Calculations on SrHfV2O8 (C2/m) (+1.5% axial strain along [001] at fixed cross-section) with PBEsol yield a lowest zone-center optical phonon frequency (negative if imaginary) of 39.99 cm-1, an ε∞ (isotropic average) of 3.845 and a directionally averaged long-wavelength refractive index of 1.961.
With HSE06, we obtain for HgIn2PbBr4 (C2/m) a lowest zone-center optical phonon frequency (negative if imaginary) of 17.23 cm-1.
With HSE06, we obtain for Sr4GeS5 (I4) (at 2 GPa) a lowest zone-center optical phonon frequency (negative if imaginary) of 11.79 cm-1.
Calculations on SrPb2SnO (P4/mmm) with HSE06 yield a lowest zone-center optical phonon frequency (negative if imaginary) of -126.6 cm-1.
Calculations on MgCdZn4Te6 (Pmm2) with PET-OMat-S+D3(BJ) (machine-learned potential) yield a lowest zone-center optical phonon frequency (negative if imaginary) of 28.46 cm-1, an average κL at 300 K of 5.731 W/mK and a mean phonon thermal conductivity κph at 300 K, excluding phonon-isotope scattering of 5.887 W/mK.
Calculations on Mg2Sc2Cu (I4/mmm) ([100] axis strained uniaxially by -1.5%) with SevenNet-0 (machine-learned potential) yield a lowest zone-center optical phonon frequency (negative if imaginary) of 94.68 cm-1.
Calculations on AuCuHgSiS4 (I-4) with PET-MAD-S 1.6 (machine-learned potential) yield a lowest zone-center optical phonon frequency (negative if imaginary) of -38.44 cm-1.
Calculations on Co3AgC (Pm-3m) with HSEsol (remark: doubtful) yield a lowest zone-center optical phonon frequency (negative if imaginary) of 150.0 cm-1.
With r²SCAN, we obtain for D03 Fe3Ga (remark: doubtful) a lowest zone-center optical phonon frequency (negative if imaginary) of 165.7 cm-1.
With SevenNet-0 (machine-learned potential), we obtain for Ca2MgNP (P4/mmm) a lowest zone-center optical phonon frequency (negative if imaginary) of -106.2 cm-1.
Calculations on BeHgMgSe3 (Imm2) with PET-OMat-S (machine-learned potential) yield a lowest zone-center optical phonon frequency (negative if imaginary) of 29.78 cm-1.
With HSE06, we obtain for Rh3As2 (P-3m1) a lowest zone-center optical phonon frequency (negative if imaginary) of 76.49 cm-1.
With r2SCAN+D3(BJ)-ATM, we obtain for Rb2LiAsF6 (Fm-3m) a lowest zone-center optical phonon frequency (negative if imaginary) of -117.0 cm-1, an ε∞ (isotropic average) of 2.483, a directionally averaged long-wavelength refractive index of 1.576 and a refractive index difference ne − no of 0.000.
With r²SCAN, we obtain for Cd3Hg2Se5 (R3m) (-1% biaxial strain in the (10-10) plane) a lowest zone-center optical phonon frequency (negative if imaginary) of 16.39 cm-1.
With r²SCAN, we obtain for PbSi2CGe2 (P3m1) (+2% biaxial strain in the (11-20) plane) a lowest zone-center optical phonon frequency (negative if imaginary) of 61.08 cm-1.
With rVV10, we obtain for Hf2ZrSSe5 (Cm) (+2% biaxial strain in the (001) plane, other dimensions held) a lowest zone-center optical phonon frequency (negative if imaginary) of 49.19 cm-1.
With HSE06, we obtain for LiLuPtSn (F-43m) a lowest zone-center optical phonon frequency (negative if imaginary) of 121.7 cm-1.
With PBEsol, we obtain for K4H2ClBr (P2/m) (+3% biaxial strain parallel to (001)) a lowest zone-center optical phonon frequency (negative if imaginary) of 50.28 cm-1.
With PBEsol, we obtain for HfSi5C6 (R3) (-1.5% biaxial strain parallel to (0001)) a lowest zone-center optical phonon frequency (negative if imaginary) of 125.5 cm-1, an ε∞ (isotropic average) of 8.747, a directionally averaged long-wavelength refractive index of 2.958 and a refractive index difference ne − no of 0.091.
With PBEsol, we obtain for AgCuIn2Te4 (I-4) (at 1 GPa) a lowest zone-center optical phonon frequency (negative if imaginary) of 36.84 cm-1.
With r²SCAN, we obtain for MnFeZn4 (P4/mmm) ([100] axis strained uniaxially by -0.8%) a lowest zone-center optical phonon frequency (negative if imaginary) of 85.04 cm-1.
Calculations on CsRb2Na3Sb2 (R-3m) with MACE-MPA-0 (machine-learned potential) yield a lowest zone-center optical phonon frequency (negative if imaginary) of 16.14 cm-1.
Calculations on Ti4IrAg (P4/mmm) (pressurized to 4 GPa) with PBEsol yield a lowest zone-center optical phonon frequency (negative if imaginary) of 91.05 cm-1.
Calculations on Ba2BiNbO6 (R-3) with r²SCAN yield a lowest zone-center optical phonon frequency (negative if imaginary) of 22.74 cm-1, an ε∞ (isotropic average) of 5.465, a directionally averaged long-wavelength refractive index of 2.338 and a refractive index difference ne − no of -0.019.
With PBEsol, we obtain for In3AlAs2Sb2 (P3m1) (pressurized to 2 GPa) a lowest zone-center optical phonon frequency (negative if imaginary) of 21.78 cm-1.
Calculations on CaYZn4 (Immm) with HISS yield a lowest zone-center optical phonon frequency (negative if imaginary) of -40.24 cm-1.
Calculations on HfTi3C2N2 (P4/mmm) with PBEsol yield a lowest zone-center optical phonon frequency (negative if imaginary) of 210.0 cm-1, a ρab (phonon-limited, 300 K) of 21.25 μΩ cm, a c-axis resistivity due to electron-phonon scattering at 300 K of 17.34 μΩ cm, a λep of 0.547 and an average distance an electron travels between collisions at 300 K of 5.599 nm.
With PET-MAD-S 1.6 (machine-learned potential), we obtain for Ti (P6/mmm) a lowest zone-center optical phonon frequency (negative if imaginary) of 145.6 cm-1.
Calculations on K2InCl5 (C2) (lattice parameters set to K2InBr5 values) with r²SCAN yield a lowest zone-center optical phonon frequency (negative if imaginary) of 39.15 cm-1.
With MACE-MPA-0 (machine-learned potential), we obtain for Ba3FeNb2O9 (P-3m1) a lowest zone-center optical phonon frequency (negative if imaginary) of 78.20 cm-1.
With MACE-MPA-0 (machine-learned potential), we obtain for HfIr7 (Fm-3m) a lowest zone-center optical phonon frequency (negative if imaginary) of 73.11 cm-1.
Calculations on IrRhCdAl (F-43m) with HSE06 yield a lowest zone-center optical phonon frequency (negative if imaginary) of 163.9 cm-1.